## Ti-for-Hf substitution in the amorphous HfO<sub>2</sub> layer of an Ru(0001)-electrode stack, 2.8 Å from the outermost atomic plane of the electrode at interface 1, coordinated by 5 O and 3 Ru, 10.5×10¹³ cm⁻²
HSE06 results
remark: one site in one model; includes a wider rearrangement of the stack; another form of the defect shifts it differently; run without spin; only its sign was checked against measurements
shift of the electron barrier (positive if the effective work function rises): 0.18 eV

## Ti<sub>2</sub>N (dititanium nitride) (P4<sub>2</sub>/mnm), dissolved Nb, chemical potentials bounded by the elemental phases or spontaneous vacancy formation, competing compounds not considered
optB86b-vdW on r²SCAN geometries results
remark: not checked against measurements
equilibrium activation energy of diffusion as an interstitial, from its most stable site (Ti-rich): 5.59 eV
equilibrium activation energy of diffusion as an interstitial, from its most stable site (N-rich): 7.76 eV

## 4-atom cobalt nucleus on the clean α-MoO<sub>3</sub>(010) surface, putative global minimum, unreacted with the surface
r²SCAN+rVV10 results
remark: this method missed its lab check; may include a change of the surface itself; an atom lies within the surface; the flat form isn't level
binding energy per atom against free atoms (positive if bound): 3.93 eV
energy to split into adsorbed clusters of 2 and 2 atoms: -0.18 eV

## bulk ZnTe (F-43m) in which Cu substitutes for 6.25% of the Zn (N_Cu = 1.1×10²¹ cm⁻³), neutral dopants in a periodic supercell, lattice constants fixed at the undoped r2SCAN+rVV10 values, without SOC
r²SCAN results
remark: not checked against measurements
Fermi level below the valence band edge (undoped host with as many holes in rigid bands): 0.252 eV
density of states at the Fermi level (undoped host with as many holes in rigid bands): 7e+21 per eV per cm³